PBEsol gives the Al_Sn defect (12-fold site) in Sb1 Sn3 Y2 (space group I41/amd) (site fraction 1/12) a ΔE_sub of 0.67 eV. MACE-MPA-0 (machine-learned potential) predicts that C8 Hf2 Nb2 Ta1 Ti3 (space group P1) has a bulk modulus of 287 GPa. r2SCAN gives the Zr_Sc defect in N3 Sc2 Y1 (space group P-3m1) (site fraction 1/8) an a-axis lattice constant of 3.283 angstrom, a unit-cell edge length c of 8.053 angstrom, an average bond length at the dopant site (6 nearest neighbors) of 2.268 angstrom and a change in average atomic volume of 0.073 %. r2SCAN+D3(BJ)-ATM gives the neutral v_Mo defect in Mo6 Na1 Se8 (space group R-3) (30-atom host supercell, chemical potentials taken from the elemental phases) (remark: doubtful: it includes the strain energy of another functional's geometry) a formation enthalpy of 2.60 eV. HSE06 gives the Cd_Mg defect (15-fold site) in Ca1 Mg6 Zn6 (space group P6/mmm) (site fraction 1/18) a DOS near E_F (about ±0.4 eV) of 0.270 states/eV per atom. AM05 gives a (100)-oriented surface of Al1 Mn2 Si1 (space group I4/mmm) (7.5 Å slab) a DOS near E_F (about ±0.2 eV) of 0.738 states/eV per atom, a spin polarization around the Fermi energy of -6.89 % and a maximum local spin moment of 3.059 Bohr magnetons. HSE06+D3(BJ) predicts that Pt4S2Se3Te3 (space group P1) has a DOS near E_F (about ±0.4 eV) of 0.201 states/eV per atom. MVS gives Al1 Ba1 Mg1 Pt2 (space group I-4m2) a calculated E_g of 0.00 eV. optB88-vdW predicts that a neutral Si vacancy (site 5 of 13) in Sn3Si13 (space group Cm) (32-atom cell) has a calculated HOMO-LUMO energy gap ΔE_HL of 0.000 eV. HSE06 predicts that a (11-20)-oriented surface of Co1 In1 Ni2 Sb1 (space group P-6m2) (4.1 Å slab) has a calculated E_g of 0.00 eV. HISS gives a (100)-oriented surface of stannite-type CuZn2InS4 (13.6 Å slab) a conduction band minimum below the vacuum level of 3.33 eV. r2SCAN gives Rh substituting for Zn in spinel ZnGa2O4 (space group Fd-3m) (1 in 4) an a-axis lattice constant of 8.388 angstrom, an average bond length at the dopant site (4 nearest neighbors) of 2.084 angstrom and a change in average atomic volume of 2.177 %. PBEsol predicts that Mg1 Pb4 Se5 (space group C2/m) has a m_h* (harmonic average over directions) of 0.158 m₀. PBEsol+SOC predicts that Pt1 Si1 Sm1 (space group I41md) has a magnetization M of 1.87 μB/atom. PBEsol predicts that the neutral Zr_Hf defect in Fe1 Hf1 Mn1 Zr1 (space group F-43m) (32-atom host supercell, chemical potentials taken from the elemental phases) has a formation enthalpy of 0.19 eV. HSE06 predicts that a (100) film of LaIrSn3 (about 10 Å thick (on the ordered crystal's own axes), with Cd for the outermost Sn) has a DOS near E_F (about ±0.2 eV) of 0.346 states/eV per atom. r2SCAN+SOC gives a (100)-oriented surface of In1 Pd2 Y2 (space group P4/mbm) (15.3 Å slab) a vacuum work function of 3.23 eV. PBEsol predicts that the neutral v_Sr defect in Ca2 N4 Sr1 W1 (space group Pmn21) (calculated in a cell of 32 atoms) has a net spin magnetic moment per cell of 2 Bohr magnetons and a maximum local spin moment of 0.235 Bohr magnetons. HSE06 predicts that a (100)-oriented surface of Gd1 O4 V1 (space group I41/amd) (3.6 Å slab) has a conduction band minimum below the vacuum level of 3.18 eV. MS0 gives a (100)-oriented surface of Cd1 Mg1 Te5 Zn3 (space group Imm2) (6.6 Å slab) (remark: doubtful: it includes the strain energy of another functional's geometry) a surface energy of 0.32 J/m^2. HSE06 gives a (001)-oriented surface of Fe1 Mn2 (space group C2/m) (11.2 Å slab) a DOS near E_F (about ±0.2 eV) of 0.814 states/eV per atom. HSE06 gives La1 O6 Ru1 Sb1 (space group P312) an enthalpy of formation of -1.97 eV/atom. PET-OMat-S (machine-learned potential) predicts that a (100)-oriented surface of Bi1 Ni1 (space group Cmcm) (3.7 Å slab) has a surface energy of 0.49 J/m^2. r2SCAN predicts that the Ge_As defect (site 1 of 2) in As2 Ga5 N2 Sb1 (space group R3m) (site fraction 1/8) has an a-axis lattice constant of 3.720 angstrom, a unit-cell edge length c of 47.40 angstrom, an average bond length at the dopant site (4 nearest neighbors) of 2.373 angstrom and a change in average atomic volume of -0.318 %.